DFT results

[DD-r²SCAN] zinc-blende GaAs [F-43m], C on As's site next to a vacancy of As, net spin 1 μB at charge -1 and 0 μB at charge -2 (remark: one charge is never the lowest (negative U); the pair isn't bound at some charges): (2-/-) CTL above the VBM = 1.18 eV, (2-/-) CTL below the CBM = 0.17 eV
[rev-vdW-DF2] transition state for diffusion of F into the Si-terminated hexagonal MoSi2(10-11) surface, adsorbed F at 9.8 nm⁻² (7/cell), least-bound atom only, rest left on the surface, connecting its best site in the top 2.15 Å with its best site 2.15–4.3 Å into the slab: height h of F above the top atoms of the bare surface = -3.26 angstrom, shortest F–Si distance = 1.91 angstrom, shortest F–Mo distance = 2.14 angstrom, distance from F to its nearest F neighbor in the adlayer = 5.47 angstrom, net Bader charge of F = -0.95 e
[rev-vdW-DF2] reaction SiH₃CH₃* → SiH₂CH₃* + H* on Co/Si-terminated CoSi(100) precovered with 1.9 (Cp) per nm², slab area 1.56 × 10⁻¹⁴ cm² per cell (remark: this method missed its lab check on clean surfaces' barriers): reverse E_a relative to isolated adsorbed products = 0.50 eV, transition-state energy referenced to the vapour-phase reactant = -1.07 eV
[r²SCAN+rVV10] clean α-Al₂O₃(0001), ligand transfer O* + COF2 → O-COF* + F*, which hands F to a top Al atom (originally bonded to 3 O), periodic surface cell, 1.37 nm² in area (remark: the saddle covers only a later part of the step): transition-state Bader charge of the reacting O atom = -1.43 e, transition-state Bader charge of the reacting Al atom = 2.58 e, transition-state Bader charge of the reacting C atom = 2.32 e, transition-state Bader charge of the reacting F atom = -0.69 e
[r2SCAN] GaAlAs₂:Zn (P-4m2, [Zn] = 3.4×10²⁰ cm⁻³, 3.12% of Al sites), ordered alloy at its undoped r2SCAN lattice constants, regularly spaced neutral dopants with local -42m symmetry (remark: not checked against measurements): average Zn nearest-neighbor distance = 2.439 angstrom, Zn off-center displacement = 0.00 angstrom, mean NN distance d_NN of the replaced atom (undoped host) = 2.454 angstrom
[PBEsol] carbon diffusing through bulk iridium (remark: the same calculation in r2SCAN missed its lab check): migration energy of the C interstitial = 1.73 eV
[r²SCAN+rVV10] ZrCl₄/ZrN(100) adsorption system with a bare substrate, associative (non-dissociative) adsorption at 0.73 nm⁻²: E_def,surf = 0.74 eV, deformation energy of the adsorbate = 2.90 eV, adsorbate-surface interaction energy E_int at the adsorbed geometry = -8.94 eV, adsorption energy contribution from nonlocal vdW correlation = -0.66 eV, ΔZPVE upon adsorption = 0.03 eV, maximum harmonic frequency of the adsorbate = 301 1/cm
[r2SCAN] amorphous ternary oxide containing gallium and zinc in a mole ratio of 1 to 5, Zn atom (bonded to 4 O; 3.62 Å from the defect) at an O vacancy holding one H (charge -1; as H on metal; the missing O was bonded to 2 Ga and 1 Zn; nearest metals Ga at 1.4 Å, Ga at 1.6 Å, Zn at 1.7 Å, Zn at 3.2 Å and Zn at 3.3 Å) (remark: not checked against measurements; a learned potential made the glass; it may ionize in a larger cell; metals trap two of the electrons, and in HSE06 such forms are almost never as stable as charge +1; without the cell's charged background, about 0.2 eV higher per unit of positive charge; with the core hole its sign may differ): initial-state chemical shift of the Zn 1s binding energy from its mean in the defect-free film = -0.03 eV, initial-state contribution to the Zn 1s binding energy shift, referenced to the same atom with no defect present = -0.09 eV
[rev-vdW-DF2 on r²SCAN+rVV10 geometries] amorphous InGaZnO4, reaction Ga-O + NH3 → Ga-NH2 + H-O of one molecule with one Ga-O bond, at one 1.91 Å bond picked for a low transition state, with the attacked Ga bonded to 5 O, and the leaving O to 2 Ga and 1 In at angles of 104° and 105° to the bond (remark: barely checked against measurements; a learned potential made the glass; other bonds change too; probably about 0.2 eV too low, to judge by coupled cluster on molecules; the search is unsure in glasses with a metal): TS energy (relative to the isolated molecule and bare glass) = 0.42 eV
[harmonic transition-state theory on RPBE//rev-vdW-DF2] reaction AlCpCl2* → AlCpCl* + Cl* on Al-terminated Ni2Al3(10-11): log10(k_1/s⁻¹), forward step, T = 200 °C = 4.8, log10(k_1/s⁻¹), forward step, T = 300 °C = 5.9, log10(k_1/s⁻¹), forward step, T = 400 °C = 6.7, base-10 logarithm of the per-site reverse rate constant in s⁻¹ at 300 °C and unit coverages = 7.9, log10 of the reactive sticking probability at 300 °C = 0.0
[r²SCAN+rVV10] bare monoclinic HfO2(001), surface Hf atom (bonded to 6 O; 0.7 Å below the adsorbate-free surface's top heavy atom) beside intact adsorbed Mo(CO)6, coverage 0.95 per nm² (remark: the surface is metastable, as it has a lower form; a bond of the surface opens): d_min(Hf–O) = 1.95 angstrom, length of the longest hafnium–oxygen bond = 2.24 angstrom
[LDA on PBEsol geometries] Co₂Si [#62], O atoms randomly occupying interstitial sites, c = 3.1/100 per lattice site, FM starting guess (remark: any ferromagnetism of this host is weak, and may not be real): site-averaged absolute magnetic moment = 0.20 μB, max. abs. site magnetic moment = 0.78 μB
[HSE06 on r²SCAN geometries] amorphous ternary oxide containing indium and zinc in a mole ratio of 1 to 5, Zn atom (bonded to 3 O; to 4 O without the defect; 2.61 Å from the defect) at an O vacancy with one H 2.6 Å away (charge +1; as H on metal; the missing O was bonded to 1 In and 3 Zn; the metals nearest to the vacant site are Zn at 2.4 Å, Zn at 2.6 Å, Zn at 2.7 Å, In at 2.9 Å and Zn at 3.1 Å) (remark: such values missed their lab check; a learned potential made the glass; includes a lasting rearrangement of the glass): ⁶⁷Zn NQCC (C_Q) = 56.6 MHz
[r²SCAN molecular dynamics] AlSb [#216], primary knock-on antimony atom, E_recoil = 24.8 eV, single run, T = 0 K, N = 144 atoms, CN = 4 (Al), PKA direction [-0.08 -1 -0.75], 33° off the PKA→Al bond vector, impact parameter b = 0.7 Å to Sb 4.3 Å ahead: PKA kinetic energy at t = 863.75 fs = 0.24 eV, PKA kinetic energy at t = 1291.5 fs = 0.33 eV, PKA kinetic energy at t = 1936.32 fs = 0.25 eV
[HISS] SiO₂/Si₀.₅Ge₀.₅(001) interface with the Si₀.₅Ge₀.₅ strained to Si, Si dangling bond (backed by two Si and one Ge, a centre of the Pb family) near the interface, 0.9 Å into the Si0.5Ge0.5 from interface 1, total charge 0, reaction: Si-H + H2O → Si-OH + H2 (remark: one path at one site in one model; not checked against measurements): TS energy vs. isolated neutral passivated site + H₂O(g) = 1.75 eV, final-state energy E_FS measured from the neutral passivated site and gas-phase H₂O at infinite separation = -0.27 eV
[r2SCAN] AlOs [#221], Arᵢ migration (remark: not checked against measurements; the small cell strains the interstitial, raising its energy; the small cell strains the saddle, raising its energy): migration energy for three-dimensional diffusion excluding zero-point energy = 0.48 eV, 3D migration energy barrier E_m with zero-point correction = 0.47 eV
[r²SCAN molecular dynamics] F-modified Si(100) (13.5 F nm⁻² added to the bare p(2×2) buckled-dimer reconstruction), one impact of a neutral 25 eV He atom, projectile launched perpendicular to the surface, aimed to miss fluorine at height 1.0 Å by 0.72 Å and silicon at depth 0.2 Å by 1.81 Å, 0 K substrate, negative depths lie above the highest host atom (remark: one trajectory, not a mean): kinetic energy of the projectile at t = 0.4 fs = 24.99 eV, kinetic energy of the projectile at t = 2.2 fs = 24.92 eV, kinetic energy of the projectile at t = 4.1 fs = 23.99 eV, kinetic energy of the projectile at t = 6 fs = 17.84 eV, kinetic energy of the projectile at t = 8.6 fs = 16.60 eV, kinetic energy of the projectile at t = 10.8 fs = 20.24 eV
[RPBE] In₄NiCa [#63] (remark: not checked against measurements): λ_e-ph = 0.341, a-axis transport EPC constant = 0.325, transport electron-phonon coupling constant λ_tr along b = 0.341, transport electron-phonon coupling strength λ_tr for current along c = 0.341, logarithmic average phonon frequency ω_log = 9.43 meV
[LC-ωPBE-D3(BJ)/SMD//B3LYP-D4] the aqueous reaction H3PO4 + Ga(OH)2(NHGaF2(H2O))(H2O) → P(O)(OH)2(OGaF2(H2O)) + Ga(OH)2(NH2)(H2O), undissociated molecules at 1 mol/L in pure water, no explicit solvent (remark: checked against only a few measurements): reaction free energy at 25 °C = -29.3 kJ/mol
[HSE06] polar-face SiO₂/4H-SiC interface model 3, C atom (bonded to 1 P at 1.83 Å and 3 Si at 1.94 to 2.02 Å; bonded to the added P; 1.2 Å into the 4H-SiC from the interface at the Si face (0001) of 4H-SiC) at a Si dangling bond (backed by three C) with P in place of the Si (charge +1; spin moment 1 μB; 0.8 Å into the 4H-SiC from the interface at the Si face (0001) of 4H-SiC) in a stack (remark: one small model of the interface): IAO partial charge on C in the ground state = -0.96 e
[r2SCAN] low quartz (SiO₂), C–Li complex (C_Si–Liᵢ), energetically preferred configuration in each charge state (remark: not checked against measurements): (0/+) CTL above the VBM = 4.65 eV, pressure coefficient of ε(+1/0) − E_V = 169 meV/GPa, pressure coefficient of E_C − ε(+1/0) = -76 meV/GPa
[rev-vdW-DF2//r²SCAN+rVV10] hydrogen-terminated germanium (110) with one Ge-H bond per top-layer atom, etch step (*Ge)(*GeH)2Ge• + CCl4(g) → (*Ge)(*GeH)2GeCl + CCl3(g) (the dangling bond taking Cl from CCl4), simulation box with 1.36 nm² in-plane area (remark: not checked against measurements): binding energy of the reactant to the surface (negative if bound) = -0.35 eV, energy of the separated products relative to the separated reactants = -0.74 eV, reaction energy ΔE_r (free reactants to adsorbed products, desorption excluded) = -1.01 eV, energy required to desorb the volatile reaction product = 0.27 eV
[PBEsol] Sr-substituted polar orthorhombic Hf₀.₅Zr₀.₅O₂ with Sr on 6.25% of cation sites and 3.12% of the O sites vacant to compensate it, +2% biaxial strain relative to the polar phase's (001) plane, lowest-energy orientation for this phase, one Hf₁₅Zr₁₅Sr₂O₆₂ SQS cell (remark: not checked against measurements): shortest lattice parameter of the pseudocubic cell = 4.991 angstrom, intermediate pseudocubic lattice parameter = 5.141 angstrom, longest pseudocubic lattice constant = 5.371 angstrom
[r²SCAN+rVV10] CaMgSi₂O₆ with an amorphous structure, one He atom, static geometry at the minimum-energy site of one simulation cell, centre 2.6 Å from the closest atom of the guest-free glass, closest contact He···O = 2.63 Å (remark: a learned potential made the glass): net Bader charge of the helium atom = -0.03 e, maximum host-atom displacement = 0.07 angstrom, glass-network distortion energy ΔE_dist = 0.01 eV